Calculations on La on Hf's site next to Ta on Hf's site in monoclinic HfO2 in P21/c (charge +1, spin 1/2, about C1 symmetry) with DD-PBE0 on HSE06 geometries yield a total net spin on hafnium atoms of -0.03 electrons, a total net spin on lanthanum atoms of 0.02 electrons, a total net spin on oxygen atoms of 1.00 electrons and a total net spin on tantalum atoms of 0.00 electrons.